DFT results

When La4Ir2Se (R-3m) is calculated with r2SCAN+rVV10, the reflectance (λ = 450 nm) is 36 %, the reflectance (λ = 550 nm) is 27 %, the reflectance (λ = 633 nm) is 33 % and the reflectance (λ = 650 nm) is 41 %.
When Sc4RhPt2Zn (R-3m) is calculated with r2SCAN, the modulus of rigidity (G) is 52.1 GPa, the tensile modulus is 138 GPa, the Poisson ratio is 0.32, the crystal density is 8.73 g/cm3, the inverse volume compressibility is 131 GPa and the Ranganathan–Ostoja-Starzewski anisotropy index is 0.04.
When PbCrO3 (Pm-3m) is calculated with r2SCAN+U, the plasma frequency is 2.65 eV, the square root of the mean-square Fermi velocity is 2.39 ×10⁵ m/s, the product of resistivity and mean free path is 19.4 ×10⁻¹⁶ Ω m² and the current spin polarization is 100 %.
When Ni₂RhZnC (P4/mmm) is calculated with r2SCAN, the electron occupation of the 2p subshell per carbon atom is 3.4 and the C 2p-band center vs. EF (occupied states) is -6.11 eV.
We ran r2SCAN+rVV10 on BaZnBi₃ (Pmn2₁) and found that its ħω_p (intraband, unscreened) is 3.41 eV, its smallest principal value of unscreened ħω_p is 2.78 eV, its lowest plasmon energy is 10.76 eV, its plasmonic quality factor −ε1/ε2 at 633 nm is 0.16, its percentage of solar radiation absorbed by an opaque slab is 42 % and its VLT (10 nm film) is 28 %.
When AuPS₄ (P1̄) is calculated with r2SCAN+rVV10, the energy spacing of the two uppermost valence bands is 0.57 eV.
We ran r2SCAN on Li₄Gd₃Si₄ (Immm) and found that its average Bader charge of Li is 0.83 e, its average Bader charge of Gd is 1.46 e and its average Bader charge of Si is -1.93 e.
When Fe₅IrAl₆ (Cmmm) is calculated with r2SCAN, the cell volume per atom is 12.7 A^3/atom.
We ran r2SCAN on Ra₂OsO₅(OH) (Cm) and found that its electron m* at 20° relative to the c axis is 1.8 m_0, its me* along b is 2.1 m_0 and its me* (20° from a*) is 3.1 m_0.
We ran r2SCAN on ScGeF₇ (P2₁/m) and found that its hull distance is 0.0 meV per atom, its E_coh is 4.91 eV/atom and its crystal density is 3.80 g/cm3.
When Mg3Pd2AuIn3 (P-62m) is calculated with r2SCAN, the D(EF) with spin-orbit interaction is 0.23 per eV per atom.
We ran r2SCAN+rVV10 on LiAcOI₂ (P4/nmm) and found that its cell volume per atom is 27.7 A^3/atom.
When NaAgGaF6 (P42nm) is calculated with r2SCAN, the enthalpy of formation is -2.39 eV/atom.
When Pu₃SnH (Pm3̄m) is calculated with r2SCAN, the ħω_p (intraband, unscreened) is 1.88 eV, the lowest plasmon energy is 12.35 eV, the percentage of solar radiation absorbed by an opaque slab is 49 %, the VLT (10 nm film) is 25 % and the avg. Im ε_inter for λ from 800 to 2500 nm is 22.
When IrIn₃F (Cmmm) is calculated with r2SCAN+rVV10, the avg. Bader vol. (Ir) is 29.1 Å^3, the avg. Bader vol. (In) is 27.9 Å^3 and the avg. Bader vol. (F) is 17.7 Å^3.
We ran r2SCAN+rVV10 shifted to the HSE06 gap on Ba4OSe3 (Pmm2) and found that its refractive index in the long-wavelength limit is 2.15, its ion-clamped dielectric constant is 4.63, its real refractive index (589 nm) is 2.27, its optical birefringence (λ → ∞) is 0.024, its birefringence at a wavelength of 589 nm is 0.022 and its Abbe number (νd) is 12.